sinoite (disilicon dinitride oxide), Ni$_\text{Si}$ center, charge -1, spin 3/2, about C1 symmetry, nucleus: N with 2 Si at 1.68 Å and 1 Ni at 1.88 Å, 1.88 Å from the atom with the most spin, mean of 2 alike by DFT-HSE06 → principal component of A(¹⁴N) with the smallest absolute value 9.48 MHz, ¹⁴N HFC principal value A$_{ii}$ (second largest in magnitude) 12.2 MHz, largest-magnitude principal component of the nitrogen-14 hyperfine interaction 17.0 MHz, core spin-polarisation contribution to the ¹⁴N Fermi contact term -3.00 MHz
the first transition state in the aqueous cleavage of the Si-N bond of SiF3-NHSiF3 (a cluster model of silicon nitride) by acid hydrolysis with H3O⁺, 3 further explicit waters, etchant at 1 mol/L, associative path; at this point: Si-O forms by B3LYP-D4/C-PCM → Si–N distance to the leaving group 1.695 Å, imaginary frequency (absolute value) 125 cm-1, Si···O distance for the bond being formed 2.257 Å, angle between the forming bond and the leaving-group bond 80 °
corundum (aluminium oxide), Zr$_\text{Al}$ center, net spin 1 μB at charge 0 and 2 μB at charge -1 by DD-r2SCAN (remark: such values missed their lab check) → vertical emission energy for radiative capture of an electron by the defect in charge state 0 0.52 eV, vertical defect-to-conduction-band transition energy, initial charge -1 2.91 eV, classical (Franck-Condon) emission energy for radiative hole capture at charge -1 7.24 eV, Franck-Condon photoionization energy for hole release from charge 0 9.63 eV
wurtzite GaN (P63mc), Ca on Ga's site next to S on N's site, charge +1, spin 1/2, about Cs symmetry, nucleus: Ga with 4 N at 1.93 to 1.95 Å, 4.64 Å from the atom with the most spin, mean of 2 alike by r2SCAN on HSE06 geometries (remark: the isotropic part lacks core polarization; in a test radical the isotropic part was over 25% off the all-electron value) → gallium-69 contact hyperfine constant -10.8 MHz, axial hyperfine coupling constant b of ⁶⁹Ga (with A∥ = a + 2b) 3.27 MHz
LaF$_{3}$(0001) facet, ligand transfer F* + B(CH3)3 → CH3* + BF(CH3)2, which hands CH3 to a top La atom (originally bonded to 9 F), 1.33 nm² cell by transition-state theory on RPBE//r2SCAN+rVV10 (remark: r2SCAN+rVV10 missed its lab check on barriers; a higher saddle may lie on the way; a lower path may exist; the barrier may be largely the molecule's release from another site; the saddle covers only a later part of the step) → common logarithm of the reaction frequency per free site in s⁻¹ at 150 °C, gas supplied at 1 Torr -26.9, common logarithm of the reaction frequency per free site in s⁻¹ at 250 °C, gas supplied at 1 Torr -21.6, common logarithm of the reaction frequency per free site in s⁻¹ at 350 °C, gas supplied at 1 Torr -18.1
the transition state of the gas-phase reaction Si(CH3)3(NHSi(CH3)3) + Si(NH2)(OSiH3)3 → Si(CH3)3(NH2) + Si(CH3)3(NHSi(OSiH3)3), singlet path; second reactant: a molecular model of an amino group on oxide; surface modeled: silicon oxynitride by ωB97X-D3(BJ) → Si-N distance (shorter breaking bond) 1.90 Å, Si-N Mayer bond order (shorter breaking bond) 0.90, Si-N distance (longer breaking bond) 2.03 Å, Si-N Mayer bond order (longer breaking bond) 0.60, interatomic distance of the shorter forming Si-N bond 1.83 Å, Mayer bond order of the shorter Si-N bond being formed 0.83
As_2O≡Ga• centre near the interface of Al$_{2}$O$_{3}$ on Ga-terminated GaAs(001), 0.5 Å into the GaAs from interface 2, the lower cation-terminated (001) face of GaAs against Al2O3, total charge 0, reaction: Ga• + H2 → Ga-H + H by RPBE (remark: one path at one site in one model; not checked against measurements) → ΔE$_{rxn}$ (separated reactants → separated products) 1.63 eV
shorted capacitor of tetragonal (P42/nmc) ZrO2 (100) between O-ended RuO2(100) electrodes, 8 cation planes thick, clamped to the polar phase's lattice, pseudocubic indices, fourfold axis in the plane along the polar phase's long axis, rutile RuO2 strained to fit the film, single domain by r2SCAN+rVV10 (remark: not checked against measurements; an electrode reconstructed; an interface reacted) → polarization along the film normal for the mid-film structure at zero electric field, with respect to cubic fluorite 0.3 μC/cm2, strain normal to the interface at the film's mid-thickness, taking bulk with the same in-plane lattice as zero 0.0 %
aqueous cleavage of the Si-B bond of SiH2(OH)-BH3⁻ (a cluster model of boron-doped silicon) by water (helped by NH3), 3 further explicit waters, etchant at 1 mol/L, direct path with no adduct by LC-ωPBE-D3(BJ)/SMD//B3LYP-D4 (remark: this method missed its lab check; the change with temperature is unreliable) → log10 of the Eyring rate constant per bond (s⁻¹) at 80 °C and 1 M etchant -9.6
O dangling bond (backed by one Si) with added F near the interface of SiO2 on Si(001) (model 2), 3.8 Å into the amorphous SiO2 from interface 2 by DFT-HSE06 (remark: one site in one model; shallow levels aren't counted; a lower structure may be missing; the passivant doesn't stay bonded at the defect; the defect moves or rebonds away from this site; its depth differs with its charge) → stable defect charge state q from VBM to CBM of Si -1 e
Aurivillius-phase SBT (Cmc2$_{1}$), Gd$_\text{Sr}$ center by r2SCAN with HSE06 band edges (remark: a further charge may be stable; this method missed its lab check) → highest thermodynamically stable charge state 1 e, minimum stable charge state 0.00 e
zinc blende AlN with Ga on 16.7% of the cation sites and La on 16.7% of the cation sites, stress-free, one quasi-random Al32Ga8La8N48 cell by HSE06 on r2SCAN+rVV10 geometries (remark: this method missed its lab check) → calculated E$_{gap}$ (counting any defect levels) 3.40 eV
3C-gallium(III) phosphide, Sc$_\text{Ga}$ center, in its lowest form at each charge by DFT-r2SCAN (remark: not checked against measurements) → relaxation volume in charge state 0 11.8 Å^3, dE_f/dε for biaxial strain in the (001) plane, tension positive, q = 0 -74 meV/%, ∂E$_{form}$/∂ε for [110] uniaxial loading with free lateral relaxation, tensile strain positive, charge 0 -36 meV/%
α-cristobalite SiO2(101) with 4.9 single silanols per nm², band of the symmetric C-H stretch of CH3 bonded to Si (2 modes per cell) at the reacting site after the step O-H* + SiMe3(NC4H8) → O-SiMe2(NC4H8)* + CH4, 1.6 nm² cell by DFT-PBEsol (remark: not checked against measurements; the product may have lower forms) → surface-normal component of the infrared intensity per cell 3.2 km/mol
Sc in place of one Rh atom 0.7 Å below the stepped Rh(211) surface by rev-vdW-DF2 → Sc height above the topmost atoms of the clean surface -0.39 Å, off-center displacement of Sc 0.33 Å, shortest Sc–Rh distance 2.66 Å, atoms-in-molecules (AIM) charge of scandium 1.47 e, maximum displacement of the host atoms 0.05 Å
the reaction MoHCp2* → MoH(Cp)* + (Cp)* on Mo/Si-terminated tetragonal MoSi2(110) by rev-vdW-DF2 (remark: this method puts whole depositions too far uphill) → energy change of the surface reaction, each species adsorbed on its own -0.74 eV
[Ru(C$_{2}$H$_{3}$O$_{2}$)$_{2}$(H$_{2}$O)$_{4}$] species in an aqueous medium, octahedral, singlet, ligand bound by 2 carboxyl O; ligand, in any protonation state: acetate by B3LYP-D4/C-PCM with no outer waters → largest harmonic vibrational wave number ν̃ 3809 cm-1
wurtzite AlN (P63mc), Zn on Al's site next to a vacancy of N, charge +1, spin 1/2, about Cs symmetry, nucleus: N with 4 Al at 1.85 to 1.91 Å, 1.85 Å from the atom with the most spin, mean of 2 alike by PBEsol on HSE06 geometries → isotropic part of the nitrogen-14 hyperfine tensor 4.49 MHz, axial part b of the ¹⁴N hyperfine interaction (A∥ = a$_{iso}$ + 2b) 1.47 MHz, C$_{Q}$(¹⁴N) 0.43 MHz, spin-up minus spin-down electron count in the atom's Voronoi cell 0.029 electrons
HfO2 (Pca21), (010) surface, polar orthorhombic structure, axes b < c < a, 20.1 Å slab, relaxed in the 1×1 cell, cut between atomic planes 0.71 Å apart, with O outermost on both sides, for the outermost O atom by DFT-r2SCAN → vertical shift from the bulk lattice site (positive towards the vacuum) -0.07 Å, lateral displacement relative to the bulk-terminated position 1.47 Å, q$_{Bader}$ -1.23 e, shortest O-Hf interatomic distance 1.976 Å
4H-SiC (P63mc), N on C's site next to O on C's site, on the hexagonal site of C and the hexagonal site of C, net spin 1 μB at charge +2 and 0 μB at charge +1, in a metastable form at charge +1 by DFT-HSE06 (remark: the pair isn't bound at some charges) → double donor level (2+/+) above E$_{v}$ 1.78 eV, double donor level (2+/+) below E$_{c}$ 1.36 eV
gaseous SnH2, name: tin dihydride by binary-encounter-Bethe (BEB) theory on G0W0 levels//ωB97X-D3(BJ) (remark: not checked against measurements) → electron-impact TICS at 10 eV 0.324 Å², electron-impact TICS at 12 eV 1.09 Å², electron-impact TICS at 15 eV 2.27 Å², electron-impact TICS at 20 eV 3.86 Å², electron-impact TICS at 30 eV 5.43 Å², electron-impact TICS at 50 eV 5.97 Å²
hafnium zirconate (P$\bar{1}$), Sc$_\text{Zr}$ center, an ordered alloy by r2SCAN with HSE06 band edges (remark: this method missed its lab check) → highest thermodynamically stable charge state 1 e, minimum stable charge state -1 e
diffusion of the interstitial O along the coincidence interface of C54 TiSi2(001) with N-terminated TiN(111), matched at 7:19 surface cells, rotated by 4.2°, TiN strained by -3.1% and -3.6%, with a the shortest axis and c the longest by DFT-PBEsol (remark: the same calculation in r2SCAN missed its lab check; an idealized interface; some host atoms leave their sites in the lowest form) → migration barrier E$_{m}$, [110] direction 1.26 eV, in-plane hopping barrier perpendicular to [110] 1.26 eV, migration barrier along the easiest direction, referenced to bulk 0.90 eV, migration barrier in the easiest direction minus the bulk's, plus the segregation energy -1.54 eV
solid V(C9H18N)4 (C9H18N has SMILES CC(C)(C)C(=[N-])C(C)(C)C), molecular crystal, space group Pnna, 4 formula units per primitive cell by rev-vdW-DF2 (remark: this method missed its lab check on differences between like compounds; this functional's sublimation energies depend on the pseudopotentials) → sublimation energy excluding zero-point and thermal contributions 174.5 kJ/mol, ΔH$_{sub}$(298 K) estimated as ΔE$_{static}$ − 2RT 169.6 kJ/mol, ΔE (crystal → unrelaxed gas-phase molecules) 179.2 kJ/mol, negative of the monomer deformation energy in the crystal (−E$_{def}$) -4.6 kJ/mol
wet-etch step cleaving the Si-H bond of Si(GeH$_{3}$)$_{3}$-H (SiGe cluster model) with OH⁻ and N(CH$_{3}$)$_{4}$⁺ in water, 3 further explicit waters, etchant at 1 mol/L, its parts already together, associative path by PBE0-D3(BJ)/SMD//B3LYP-D4 (remark: this method missed its lab check) → ΔG of the reactant complex vs. separated reactants (25 °C) 20.0 kJ/mol, relative Gibbs energy of TS1 (Si-O formation, 25 °C, separated reactants taken as zero) 50.0 kJ/mol, relative Gibbs energy of the intermediate adduct (25 °C, separated reactants taken as zero) 29.1 kJ/mol, Gibbs free energy of TS2 (Si–H bond cleavage with H transfer) relative to the separated reactants at 25 °C 76.9 kJ/mol, relative Gibbs energy of the post-reaction complex (25 °C, separated reactants as zero) -52.7 kJ/mol
gaseous Ca(allyl)2, name: bis(allyl)calcium by binary-encounter-Bethe (BEB) theory on Hartree-Fock orbitals with an ωB97M-V threshold (remark: this method missed its lab check) → maximum total electron ionization cross section σ$_{max}$ 18.9 Å²
clean β-Ga$_{2}$O$_{3}$(010), reaction Ga* + 3 HCl(g) + NMe3(g) → Ga vacancy holding 3 H + GaCl3(NMe3)(g) at a top Ga atom (originally bonded to 3 O), 1.37 nm² cell by RPBE//r2SCAN+rVV10 (remark: not checked against measurements; the surface is metastable, as it has a lower form) → total reaction energy per atom removed -4.98 eV
rock salt Zn0.67Mg0.33O with Zr on 4.17% of the cation sites and compensating vacancies on 4.17% of the cation sites, stress-free, one quasi-random Zn28Mg16Zr2O48 cell by DFT-r2SCAN (remark: the same calculation in r2SCAN+rVV10 missed its lab check) → energy relative to the wurtzite-type (B4) structure 9.8 meV per formula unit
zinc-blende aluminium arsenide (F$\bar{4}$3m), Te$_\text{As}$-V$_\text{Al}$ associate, in its lowest form at each charge by DFT-HSE06 (remark: the spin is unsure; not checked against measurements) → change in defect formation energy at -1.5% volumetric strain under hydrostatic deformation, charge state 0 6 meV, change in defect formation energy at +1.5% volumetric strain under hydrostatic deformation, charge state 0 -24 meV, formation energy relative to the unstrained crystal at +2% biaxial strain in the (001) plane, most stable orientation, defect charge 0 -105 meV, E$_{form}$(ε = -1%) − E$_{form}$(ε = 0), uniaxial σ ∥ [110], q = 0, lowest-energy orientation -16 meV, E$_{form}$(ε = +1%) − E$_{form}$(ε = 0), uniaxial σ ∥ [110], q = 0, lowest-energy orientation -36 meV
amorphous In-Ga oxide (In:Ga = 1:5), O atom (bonded to 3 Ga; 3.40 Å from the defect) at an O vacancy (charge 0; the missing O was bonded to 3 Ga; nearest metals Ga at 1.4 Å, Ga at 1.7 Å, Ga at 2.1 Å, Ga at 3.1 Å and Ga at 3.6 Å) by DFT-r2SCAN (remark: not checked against measurements; a learned potential made the glass; with the core hole its sign may differ) → O 1s binding energy shift without final-state effects, relative to the O average in the defect-free film 0.19 eV, defect-induced initial-state shift in the O 1s binding energy of the same atom 0.12 eV
Al$_{7}$BN$_{8}$ (Cm), Zn$_\text{i}$ center, an ordered alloy by DFT-r2SCAN (remark: the guest may have taken a host atom's site) → d$_{min}$(Zn–N), q = 0 1.94 Å
reaction Si2H6* → 2 SiH3* on Si-terminated IrSi(011) (axes b < a < c) precovered with 4.4 PF3 per nm², 1.57 nm² cell by RPBE//rev-vdW-DF2 (remark: only an estimate, as no saddle converged; further bonds break past the saddle; the reactant is unbound in this method, so this means little) → activation energy (E$_{a}$) relative to the adsorbed reactant state 2.17 eV